Computed values

KBa3POTe in I4mm, element: Ba | r²SCAN, harmonic | lowest optical phonon at Γ (negative if imaginary) by r2SCAN 29 cm⁻¹ | highest phonon at Γ without the LO shift by r2SCAN 293 cm⁻¹ | lowest phonon among the waves that double the cell (negative if imaginary) by r2SCAN -23 cm⁻¹ | most imaginary phonon (negative, or 0 if there is none) by r2SCAN -23 cm⁻¹ | top of the phonon spectrum by r2SCAN 368 cm⁻¹
YAg3Te3 in P-31m | r²SCAN+rVV10 | volume 27 Å³/atom
CsCoMn2O6 in P63/mcm | r²SCAN+U | shear modulus 33 GPa | Young's modulus 85 GPa
LuAlGeO5 in Pbam | r2SCAN | energy of formation -3.0 eV/atom
cubic USi3(221) surface in Pm-3m, cubic | r2SCAN | work function 3.8 eV
orthorhombic Ba3SiO in Pnma, orthorhombic | HSE06 | calculated least direct gap 0.60 eV
monoclinic GaDyI3Br in P2_1/c, monoclinic | r²SCAN+rVV10 | energy of formation -1.3 eV/atom
rhombohedral Bi6SnPbLiNa in R3m, rhombohedral | r²SCAN+rVV10 | energy of formation -0.1 eV/atom
rhombohedral BiSc2S in R-3m, rhombohedral | Ziman's formula (on r²SCAN's electron-phonon coupling, with PBEsol's spin-orbit correction) | rise of the phonon-limited resistivity with temperature at 300 K in r2SCAN, with any correction for spin-orbit coupling 0.367 % per K
orthorhombic Be5CO5 in Pmn2_1, orthorhombic | r2SCAN | energy of formation -2.6 eV/atom
rhombohedral CaHfB2O6 in R-3, rhombohedral | HSE06 | calculated band gap 7.0 eV
tetragonal In2MgGeP4 in I-42m, tetragonal | HSE06 | net moment 0.0 μB/atom
Fe5O8 in P4332 | r²SCAN+U | largest atomic moment 3.76 μB | magnetisation 0.32 T | size of the spin polarisation at Fermi level 100 % | lead of parallel spins over the best other order -250 meV per magnetic atom
LiMgIrSn in F-43m | r²SCAN+rVV10 | volume 16 Å³/atom
tetragonal VTaTi2C4 in I-4m2, tetragonal, spin-orbit: if heavy | the Boltzmann equation for a metal (on r²SCAN's electron-phonon coupling, with PBEsol's spin-orbit correction) | phonon-limited resistivity at 300 K 46.22 μΩ cm | phonon-limited resistivity at 300 K along the best direction in r2SCAN, with any correction for spin-orbit coupling 43.06 μΩ cm | ratio of the highest to the lowest resistivity by direction in r2SCAN, with any correction for spin-orbit coupling 1.26 | mean free path of electrons at 300 K in r2SCAN, with any correction for spin-orbit coupling 3.4 nm | Drude lifetime of the electrons at 300 K in r2SCAN, with any correction for spin-orbit coupling 4.5 fs | resistivity at 300 K of a square wire 8 nm wide in r2SCAN, with any correction for spin-orbit coupling 51.0 μΩ cm
cubic CdLu3O in Pm-3m, cubic | r2SCAN | volume 20 Å³/atom
CdCu2 Laves phase in P6_3/mmc, hexagonal | r2SCAN | bulk modulus 118 GPa
triclinic Ta2KRb3Cs2O8 in P1, triclinic | PBE0 | calculated least direct gap 5.87 eV | density 4.67 g/cm³ | energy above competing phases -3 meV/atom
Se11S in C2 | HSE06 | calculated least direct gap 1.84 eV
orthorhombic Sn7Ti3O20 in Cmmm, orthorhombic | r2SCAN | bulk modulus 216 GPa
monoclinic Zr9S2 in P2_1/c, monoclinic, wavelength: 633, thickness: 10 | PBEsol | yellowness b* 2 | chroma C* 2 | share of sunlight that a flat surface absorbs 37 % | transmittance of daylight through a film 10 nm thick 18 % | width of the hyperbolic range of photon energy 0.00 eV | contrast of the reflectance between polarisations at 633 nm 1 points
CsCl-type InLa in Pm-3m, cubic | r²SCAN+rVV10 | density 6.92 g/cm³ | energy above competing phases 21 meV/atom | cohesive energy 4.08 eV/atom | states at Fermi level 0.41 per eV per atom
tetragonal Al2Ga2Au3CuTe8 in P-4, tetragonal, temperature: 900, bands: hse06 | Boltzmann transport at a constant relaxation time (r²SCAN's bands fitted to HSE06's, with spin-orbit coupling) | Seebeck coefficient without doping at 900 K -287 μV/K
trigonal PtPd3K2Se6 in P-3m1, trigonal | r²SCAN+rVV10 | density 5.91 g/cm³ | energy above competing phases 7 meV/atom | cohesive energy 3.81 eV/atom
monoclinic W2TaGeSi5(20-1) surface in C2, monoclinic | r2SCAN | surface energy 1.8 J/m2
tetragonal NH4MgF3 in P-4m2, tetragonal | HSE06 | calculated least direct gap 9.21 eV
Hg2VO3 in P-1 | r2SCAN | net moment 0.0 μB/atom
Mg3ZnSi3As6Se in R3 | r²SCANh | calculated band gap 2.5 eV
CaHfGe2S6 in R3 | r2SCAN | bulk modulus 25 GPa
monoclinic Ir2KO4 in P2_1/m, monoclinic | r2SCAN (remark: the magnetic order is undecided) | net moment 0.0 μB/atom
triclinic Be2(BO3)(OH)·H2O in P1, triclinic | HSE06 | calculated least direct gap 7.63 eV
orthorhombic TaS3 in Pnma, orthorhombic | r2SCAN | width of the hyperbolic range of photon energy 1.41 eV | chroma C* 12 | lightness L* 70 | redness a* 0.00 | yellowness b* 12 | least plasma energy over polarisations 1.26 eV